DFT results

amorphous In-Ga-Zn oxide (In:Ga:Zn = 1:2:1), O atom (bonded to 1 Ga and 2 Zn; 3.94 Å from the defect) at an O vacancy (charge +2; the missing O was bonded to 1 In, 1 Ga and 1 Zn; nearest metals Zn at 2.5 Å, In at 2.8 Å, Ga at 2.9 Å, Ga at 3.2 Å and Zn at 3.3 Å) | HSE06 on r²SCAN geometries (remark: such values missed their lab check; a learned potential made the glass) | electric quadrupole coupling constant C_Q of the O-17 nucleus: 5.25 MHz
Ga-Zn-O in the amorphous phase (Ga:Zn at. ratio 5:1), O atom (neighbours Ga at 1.85 Å (which has 4 O), Ga at 1.92 Å (4 O), Ga at 1.97 Å (4 O); 1.42 Å from the defect) at an O vacancy (charge +2; the missing O was bonded to 3 Ga; nearest metals Ga at 2.0 Å, Ga at 2.2 Å, Ga at 2.2 Å, Ga at 3.1 Å and Ga at 3.6 Å) | r2SCAN meta-GGA (remark: such values missed their lab check; a learned potential made the glass) | electric quadrupole coupling constant C_Q of the O-17 nucleus: 5.25 MHz | quadrupolar asymmetry parameter ηQ: 0.74
In-Ga-O in the amorphous phase (In:Ga at. ratio 1:1), O atom (bonded to 1 In and 2 Ga; 2.68 Å from the defect) at interstitial H (charge -1; as H on metal; nearest metals Ga at 1.7 Å, Ga at 2.0 Å, In at 3.1 Å, In at 3.1 Å and In at 3.3 Å) | r2SCAN meta-GGA (remark: such values missed their lab check; a learned potential made the glass; usually not the lowest form at this charge) | electric quadrupole coupling constant C_Q of the O-17 nucleus: 5.29 MHz | quadrupolar asymmetry parameter ηQ: 0.21
In-Zn-O in the amorphous phase (In:Zn at. ratio 2:1), O atom (bonded to 2 In and 2 Zn at 1.92 to 2.29 Å), quenched structure 8, no defects | LAK on r²SCAN geometries (remark: such values missed their lab check; a learned potential made the glass) | electric quadrupole coupling constant C_Q of the O-17 nucleus: -1.25 MHz
amorphous In-Ga-Zn-O (In:Ga:Zn = 2:1:2), O atom (bonded to 3 In and 1 Zn at 2.10 to 2.24 Å), quenched structure 6, no defects | LAK on r²SCAN geometries (remark: such values missed their lab check; a learned potential made the glass) | electric quadrupole coupling constant C_Q of the O-17 nucleus: 2.00 MHz
amorphous In-Ga-Zn oxide (In:Ga:Zn = 3:2:1), O atom (bonded to 1 In and 2 Ga at 1.82 to 2.10 Å), defect-free, quenched sample 4 | r²SCAN with semicore states (remark: such values missed their lab check; a learned potential made the glass) | electric quadrupole coupling constant C_Q of the O-17 nucleus: 4.82 MHz
In-Ga-O in the amorphous phase (In:Ga at. ratio 2:1), O atom (bonded to 3 In and 1 Ga; 3.23 Å from the defect) at an O vacancy holding two H (charge 0; as two H on metals; the missing O was bonded to 2 In and 1 Ga; nearest metals Ga at 1.9 Å, In at 2.0 Å, In at 2.1 Å, In at 3.4 Å and In at 3.8 Å) | r2SCAN meta-GGA (remark: such values missed their lab check; a learned potential made the glass; the structure isn't a minimum in HSE06; includes a lasting rearrangement of the glass) | electric quadrupole coupling constant C_Q of the O-17 nucleus: 1.42 MHz | quadrupolar asymmetry parameter ηQ: 0.42
amorphous In-Ga-Zn-O (In:Ga:Zn = 1:4:1), O atom (bonded to 1 In and 2 Ga; 3.40 Å from the defect) at an O vacancy holding one H (charge +1; as H on metal; the missing O was bonded to 2 Ga and 1 Zn; nearest metals Zn at 1.6 Å, Ga at 1.7 Å, Ga at 3.1 Å, Ga at 3.1 Å and Ga at 3.3 Å) | LAK on r²SCAN geometries (remark: such values missed their lab check; a learned potential made the glass) | electric quadrupole coupling constant C_Q of the O-17 nucleus: 3.34 MHz
In-Zn-O in the amorphous phase (In:Zn at. ratio 1:5), O atom (bonded to 1 In and 3 Zn; 2.56 Å from the defect) at interstitial H (charge -1; as H on metal; nearest metals In at 1.8 Å, Zn at 1.8 Å, Zn at 2.8 Å, Zn at 2.9 Å and Zn at 3.0 Å) | LAK on r²SCAN geometries (remark: such values missed their lab check; a learned potential made the glass; usually not the lowest form at this charge) | electric quadrupole coupling constant C_Q of the O-17 nucleus: 2.31 MHz
In-Zn-O in the amorphous phase (In:Zn at. ratio 1:3), O atom (bonded to 1 In and 3 Zn; 3.35 Å from the defect) (the higher in coupling of 2 such) at an O vacancy holding one H (charge -1; as H on metal; the missing O was bonded to 1 In and 3 Zn; nearest metals Zn at 1.5 Å, Zn at 1.9 Å, In at 2.2 Å, Zn at 2.7 Å and Zn at 2.9 Å) | LAK on r²SCAN geometries (remark: such values missed their lab check; a learned potential made the glass; it may ionize in a larger cell; metals trap two of the electrons, and in HSE06 such forms are almost never as stable as charge +1) | electric quadrupole coupling constant C_Q of the O-17 nucleus: -2.39 MHz
amorphous In-Ga-Zn-O (In:Ga:Zn = 3:1:1), O atom (bonded to 2 In and 1 Ga; to 3 In and 1 Ga without the defect; 2.32 Å from the defect) at an O vacancy (charge +2; the missing O was bonded to 2 In and 1 Ga; nearest metals Ga at 2.1 Å, In at 2.2 Å, In at 2.3 Å, In at 3.1 Å and Zn at 3.4 Å) | HSE06 on r²SCAN geometries (remark: such values missed their lab check; a learned potential made the glass) | electric quadrupole coupling constant C_Q of the O-17 nucleus: 5.18 MHz
In-Ga-O in the amorphous phase (In:Ga at. ratio 1:2), O atom (bonded to 1 In and 3 Ga; 2.83 Å from the defect) at an O vacancy holding one H (charge +1; as H on metal; the missing O was bonded to 2 In and 1 Ga; nearest metals Ga at 1.9 Å, In at 2.7 Å, Ga at 3.0 Å, Ga at 3.2 Å and In at 3.2 Å) | LAK on r²SCAN geometries (remark: such values missed their lab check; a learned potential made the glass) | electric quadrupole coupling constant C_Q of the O-17 nucleus: -1.96 MHz
amorphous In-Ga-Zn-O (In:Ga:Zn = 10:1:1), O atom (bonded to 3 In and 1 Ga; to 2 In and 1 Ga without the defect; 3.77 Å from the defect) at interstitial H (charge +1; as a hydroxyl; nearest metals Ga at 2.4 Å, In at 2.6 Å, In at 2.8 Å, In at 2.9 Å and Zn at 3.2 Å) | HSE06 on r²SCAN geometries (remark: such values missed their lab check; a learned potential made the glass; includes a lasting rearrangement of the glass) | electric quadrupole coupling constant C_Q of the O-17 nucleus: -2.90 MHz
amorphous In-Zn oxide (In:Zn = 5:1), O atom (bonded to 4 In at 2.12 to 2.24 Å), defect-free, quenched sample 6 | r²SCAN with semicore states (remark: such values missed their lab check; a learned potential made the glass) | electric quadrupole coupling constant C_Q of the O-17 nucleus: -2.14 MHz
Ga-Zn-O in the amorphous phase (Ga:Zn at. ratio 1:2), O atom (bonded to 4 Zn; 3.13 Å from the defect) at interstitial H (charge -1; as a hydroxyl; nearest metals Zn at 2.4 Å, Zn at 2.6 Å, Zn at 2.6 Å, Zn at 2.6 Å and Zn at 2.7 Å) | LAK on r²SCAN geometries (remark: such values missed their lab check; a learned potential made the glass; metals trap two of the electrons, and in HSE06 such forms are almost never as stable as charge +1; includes a lasting rearrangement of the glass) | electric quadrupole coupling constant C_Q of the O-17 nucleus: 1.37 MHz
amorphous In-Zn oxide (In:Zn = 1:1), O atom (bonded to 1 In and 3 Zn; 3.37 Å from the defect) at an O vacancy with one H 4.1 Å away (charge -1; as H on metal; the missing O was bonded to 2 In and 2 Zn; the metals nearest to the vacant site are Zn at 1.6 Å, In at 1.8 Å, In at 2.5 Å, In at 3.1 Å and Zn at 3.3 Å) | HSE06 on r²SCAN geometries (remark: such values missed their lab check; a learned potential made the glass; metals trap two of the electrons, and in HSE06 such forms are almost never as stable as charge +1) | electric quadrupole coupling constant C_Q of the O-17 nucleus: 3.32 MHz
In-Ga-O in the amorphous phase (In:Ga at. ratio 3:1), O atom (bonded to 2 In and 1 Ga; 2.87 Å from the defect) at interstitial H (charge -1; as H on metal; nearest metals In at 1.8 Å, In at 1.9 Å, Ga at 2.8 Å, In at 3.1 Å and In at 3.4 Å) | HSE06 on r²SCAN geometries (remark: such values missed their lab check; a learned potential made the glass; usually not the lowest form at this charge) | electric quadrupole coupling constant C_Q of the O-17 nucleus: 6.15 MHz
amorphous In-Ga-Zn-O (In:Ga:Zn = 5:1:3), O atom (bonded to 1 In, 1 Ga and 1 Zn at 1.82 to 2.17 Å) (the higher in coupling of 2 such), quenched structure 6, no defects | r²SCAN with semicore states (remark: such values missed their lab check; a learned potential made the glass) | electric quadrupole coupling constant C_Q of the O-17 nucleus: 5.79 MHz
amorphous In-Ga-Zn-O (In:Ga:Zn = 4:1:1), O atom (bonded to 3 In and 1 Zn; 2.83 Å from the defect) at interstitial H (charge -1; as a hydroxyl; nearest metals Zn at 2.5 Å, In at 2.5 Å, In at 2.7 Å, In at 2.8 Å and In at 3.0 Å) | HSE06 on r²SCAN geometries (remark: such values missed their lab check; a learned potential made the glass; metals trap two of the electrons, and in HSE06 such forms are almost never as stable as charge +1; includes a lasting rearrangement of the glass; the sign means little, as η is near 1) | electric quadrupole coupling constant C_Q of the O-17 nucleus: 2.29 MHz
amorphous InGaZnO4 of low density (5.53 g/cm³), O atom (bonded to 3 Ga; 3.27 Å from the defect) at interstitial H (charge +1; as a hydroxyl; nearest metals Ga at 2.3 Å, Zn at 2.4 Å, Zn at 2.5 Å, Zn at 2.5 Å and Ga at 2.9 Å) | HSE06 on r²SCAN geometries (remark: such values missed their lab check; a learned potential made the glass; the sign means little, as η is near 1) | electric quadrupole coupling constant C_Q of the O-17 nucleus: 4.98 MHz
amorphous In-Ga-Zn oxide (In:Ga:Zn = 1:3:6), O atom (bonded to 1 Ga and 3 Zn; 2.91 Å from the defect) at interstitial H (charge -1; as H on metal; nearest metals Zn at 1.6 Å, Zn at 1.7 Å, Zn at 2.9 Å, Zn at 3.1 Å and Zn at 3.2 Å) | r2SCAN meta-GGA (remark: such values missed their lab check; a learned potential made the glass; usually not the lowest form at this charge; includes a lasting rearrangement of the glass) | electric quadrupole coupling constant C_Q of the O-17 nucleus: 1.87 MHz | quadrupolar asymmetry parameter ηQ: 0.83
Ga-Zn-O in the amorphous phase (Ga:Zn at. ratio 1:5), O atom (bonded to 4 Zn; 2.90 Å from the defect) at an O vacancy holding one H (charge -1; as H on metal; the missing O was bonded to 1 Ga and 3 Zn; nearest metals Ga at 1.7 Å, Zn at 1.8 Å, Zn at 2.3 Å, Zn at 2.6 Å and Zn at 3.1 Å) | HSE06 on r²SCAN geometries (remark: such values missed their lab check; a learned potential made the glass; it may ionize in a larger cell; metals trap two of the electrons, and in HSE06 such forms are almost never as stable as charge +1) | electric quadrupole coupling constant C_Q of the O-17 nucleus: -1.88 MHz
Ga-Zn-O in the amorphous phase (Ga:Zn at. ratio 2:1), O atom (bonded to 2 Ga and 1 Zn; 2.57 Å from the defect) at an O vacancy (charge 0; the missing O was bonded to 2 Ga and 2 Zn; nearest metals Zn at 2.1 Å, Ga at 2.2 Å, Ga at 2.2 Å, Zn at 2.3 Å and Ga at 3.5 Å) | LAK on r²SCAN geometries (remark: such values missed their lab check; a learned potential made the glass) | electric quadrupole coupling constant C_Q of the O-17 nucleus: 5.02 MHz
amorphous In-Ga-Zn oxide (In:Ga:Zn = 2:1:3), O atom (bonded to 1 In, 1 Ga and 1 Zn; to 2 In, 1 Ga and 1 Zn without the defect; 3.67 Å from the defect) at an O vacancy (charge +2; the missing O was bonded to 3 In and 1 Zn; nearest metals Zn at 2.1 Å, In at 2.2 Å, In at 2.4 Å, In at 2.6 Å and In at 3.5 Å) | r2SCAN meta-GGA (remark: such values missed their lab check; a learned potential made the glass; includes a lasting rearrangement of the glass) | electric quadrupole coupling constant C_Q of the O-17 nucleus: 5.02 MHz | quadrupolar asymmetry parameter ηQ: 0.68